First-principles data

| Crystal | Space group | Theory | Remark | ΔH_f [eV per atom] | observed |
|---|---|---|---|---|---|
| Cu2Ag6In | No. 71 | HSE06 | - | 0.02 | - |
| IrCo3Ni | No. 44 | PET-OMat-S (machine-learned potential) | - | 0.04 | - |
| CsCoBr3 | P63/mmc | MACE-MPA-0 (machine-learned potential) | - | -1.08 | - |
| TaPd6Al | No. 123 | PBEsol | - | -0.63 | - |
| Zr3Si5C8 | No. 156 | PBEsol | - | -0.02 | - |
| Pt3CuAl2 | P3m1 | r2SCAN+rVV10 | doubtful: it includes the strain energy of another functional's geometry | -0.53 | - |
| Mg3Cd3Se4Te2 | No. 156 | PBEsol | - | -0.77 | - |
| Co2P | No. 225 | MS0 | - | -0.47 | Co2P (anti-PbCl2 type, Pnma): formation enthalpy = -179.9 kJ/mol (from red phosphorus) |
| In2O | No. 74 | LAK | doubtful: it includes the strain energy of another functional's geometry | -0.66 | - |
| Hf4VSSe9 | No. 156 | PET-OMat-S (machine-learned potential) | doubtful: it includes the strain energy of another functional's geometry | -1.18 | - |
| ZnSnO3 | R32 | r²SCAN | doubtful: it includes the strain energy of another functional's geometry | -1.74 | - |
| AgAu6In2 | No. 12 | r²SCAN | - | -0.13 | - |
| Ti2CrIr2NiIn2 | No. 115 | PBEsol | - | -0.36 | - |
| Co3AgCu2 | No. 156 | PBEsol | - | 0.22 | - |
| CdP2 | No. 160 | r2SCAN+rVV10 | - | 0.12 | - |
| Hf3SnSe7Te | No. 156 | r2SCAN+rVV10 | - | -1.22 | - |